Calculated properties

formula; space group; system; theory; remark; result
TiMo5IrAg; Pmm2; neutral molybdenum vacancy (site 1 of 3), 32 atoms per supercell; PBEsol; -; density of states within about 0.4 eV of the Fermi level 0.993 states/eV per atom
In2Ga8P5Sb5; Cm; lead substitutional on indium (next to 2 P and 2 Sb), 1 of 4 replaced; HSE06; -; theoretical gap between filled and empty levels 0.000 eV
PtPdNi2; R-3m; -; r2SCAN; -; "elastic constant C12 145.7 GPa; elastic constant C13 123.0 GPa; elastic constant C33 341.3 GPa; elastic constant C44 84.39 GPa; largest spin moment on one atom 1.016 μB; Poisson's ratio (Hill average) 0.304"
Ti2PSe2; R-3m; -; HSE06+D3(BJ); -; density of states within about 0.2 eV of the Fermi level 0.329 states/eV per atom
SrCuO2; Cmcm; Na substituting for Sr, 1 in 8; SevenNet-0 (machine-learned potential); -; substitution energy 2.77 eV
Ba5Ca; P-62m; (10-10)-oriented surface, 12.8 Å thin film; PBEsol; doubtful: the cells may differ in a second way, such as a distortion that only some of them made, so their differences needn't come from the stated change; density of states within about 0.2 eV of the Fermi level 1.566 states/eV per atom
Nb4ZnSnC2; P-6m2; (11-20)-oriented surface, 4.8 Å thin film; PBEsol; -; density of states within about 0.2 eV of the Fermi level 0.576 states/eV per atom
TaPd3; -; (10-10) slab, approximately 14 Å in thickness, {10-10}-oriented in the parent hexagonal frame, platinum in place of the outermost palladium; PBEsol; -; density of states within about 0.2 eV of the Fermi level 0.578 states/eV per atom
ZrB2; P-3m1; palladium substitutional on zirconium, 1 of 18 replaced; GAM; doubtful: it includes the strain energy of another functional's geometry; substitution energy 5.61 eV
Li2BaCaP2; P-3m1; rubidium substitutional on barium, 1 of 4 replaced; LDA; doubtful: it includes the strain energy of another functional's geometry; substitution energy 2.07 eV
Sn2BiSbSe5; Cm; (010) surface, 5.8 Å film; r2SCAN; -; electron affinity 3.47 eV
PdCu4In; F-43m; Sn substituting for In, 1 in 4; PET-MAD-S 1.6 (machine-learned potential); -; substitution energy 0.28 eV